First-principles data

Crystal & System & Method & Remark & Binding energy E_b of the iodine 3d5/2 level with respect to the vacuum level of the surface without adsorbates (calibrated to one measured line) [eV] \\
\hline
clean Ge(100)-p(2×2) surface with asymmetric dimers & I atom (bonded to Ge of the surface; one of 2 alike) of reacted SiI4 (split into I2Si (on Ge) and 2 × I (on Ge)), areal coverage of 0.78 per square nanometer & r2SCAN ΔSCF on r2SCAN+rVV10 geometries & its lab check passed, but had no case like this; other products may be lower & 623.89 \\